Q: What does PBE give for Ti5Mo5Ge2B4 [Cm]?
A: The net spin moment is 0.0 μ_B/atom.

Q: What does r2SCAN+U give for Rb4Co3FeO8 [P4mm, no. 99]?
A: The site magnetic moment (max.) is 3.64 μB and the volume magnetization μ_0M is 0.05 T.